DFT results

tetragonal LaPdSn5 (P4/mmm); r²SCAN; average Bader volume of La: 22.8 Å³; average Bader volume of Pd: 20.3 Å³; average Bader volume of Sn: 27.4 Å³
rhombohedral Pd12Cu6Te (R-3); r²SCAN; average Bader volume of Pd: 15.4 Å³; average Bader volume of Cu: 11.5 Å³; average Bader volume of Te: 17.4 Å³
K2EuP4O12 (I-4); r²SCAN; average Bader volume of K: 19.6 Å³; average Bader volume of Eu: 18.0 Å³; average Bader volume of P: 2.9 Å³; average Bader volume of O: 16.5 Å³
monoclinic La3Zn4Ga2 (C2/m); r²SCAN; average Bader volume of La: 23.9 Å³; average Bader volume of Zn: 21.7 Å³; average Bader volume of Ga: 25.5 Å³
monoclinic Y2Cu3Al9 (C2/c); r²SCAN; average Bader volume of Y: 16.3 Å³; average Bader volume of Cu: 21.1 Å³; average Bader volume of Al: 15.3 Å³
tetragonal RuPt2 (I4/mmm); r²SCAN; average Bader volume of Ru: 12.9 Å³; average Bader volume of Pt: 15.6 Å³
orthorhombic Ba3Ga5 (Cmcm); r²SCAN; average Bader volume of Ba: 30.6 Å³; average Bader volume of Ga: 28.2 Å³
Mg3In6Sn2 (P1); r²SCAN; average Bader volume of Mg: 8.2 Å³; average Bader volume of In: 31.2 Å³; average Bader volume of Sn: 33.0 Å³
tetragonal Rb2TcBr5Cl (I4mm); r²SCAN+rVV10; average Bader volume of Rb: 27.9 Å³; average Bader volume of Tc: 13.5 Å³; average Bader volume of Br: 35.0 Å³; average Bader volume of Cl: 31.2 Å³
monoclinic Rb3AgPu2Se6 (C2/m); r²SCAN+rVV10; average Bader volume of Rb: 28.1 Å³; average Bader volume of Ag: 21.5 Å³; average Bader volume of Pu: 20.2 Å³; average Bader volume of Se: 35.8 Å³
orthorhombic HoZn2 (Imma); r²SCAN; average Bader volume of Ho: 17.4 Å³; average Bader volume of Zn: 20.2 Å³
monoclinic CaGeSe2 (P21/m); r²SCAN+rVV10; average Bader volume of Ca: 13.6 Å³; average Bader volume of Ge: 19.5 Å³; average Bader volume of Se: 32.7 Å³
tetragonal BaMg2AgZn (I4mm); r²SCAN; average Bader volume of Ba: 29.4 Å³; average Bader volume of Mg: 11.6 Å³; average Bader volume of Ag: 40.9 Å³; average Bader volume of Zn: 38.0 Å³
triclinic C14H8Br2N2O2Re (P-1); r²SCAN+rVV10; average Bader volume of N: 12.0 Å³; average Bader volume of H: 6.4 Å³; average Bader volume of Re: 14.2 Å³; average Bader volume of C: 10.3 Å³; average Bader volume of O: 20.0 Å³; average Bader volume of Br: 37.3 Å³
Ra2PdO3 (Immm); r²SCAN; average Bader volume of Ra: 26.9 Å³; average Bader volume of Pd: 17.6 Å³; average Bader volume of O: 14.0 Å³
hexagonal Hf4AuGaC2 (P-6m2); r²SCAN; average Bader volume of Hf: 13.3 Å³; average Bader volume of Au: 25.5 Å³; average Bader volume of Ga: 23.7 Å³; average Bader volume of C: 13.9 Å³